Simulation summary

Ba3Cd2Sb2Te2 (R-3m, no. 166) by r²SCAN+rVV10 -> density 5.68 g/cm³, cohesive energy 3.53 eV atom⁻¹
FeMo2O4 (C2/m, no. 12) by r²SCAN+U -> calculated E_gap 2.92 eV
Tl2HfF6 (P-3m1, no. 164) by HSE06 -> calculated direct band gap 6.31 eV, density 6.99 g/cm³, formation energy with respect to competing phases 10 meV per atom
GaTeCl (Pnnm) by r²SCAN+D4 -> density 4.44 g/cm³, formation energy with respect to competing phases -54 meV per atom [experiment: GaTeCl (phase not stated): density 4.17 g/cm³]
CsNiCrCl6 (Cmc21, no. 36) by r²SCAN+rVV10 -> ΔE_f -1.46 eV atom⁻¹
rock-salt LuTe (Fm-3m) by r²SCAN+rVV10 -> density 9.27 g/cm³, formation energy with respect to competing phases 63 meV per atom, cohesive energy 4.78 eV atom⁻¹, density of states at the Fermi level 0.51 per eV per atom
MnHPO4 (Cc), double counting: following, kelvin: 600 by PBEsol+DMFT at 600 K, paramagnetic -> paramagnetic bandgap E_g calculated with DMFT 5.7 eV, largest long-time local moment (z component, paramagnetic DMFT) 4.9 μB, largest equal-time local moment along one axis in DMFT 4.89 μB
CoAuO2 (P63/mmc, no. 194) by r²SCAN+U -> ΔE_f -0.86 eV atom⁻¹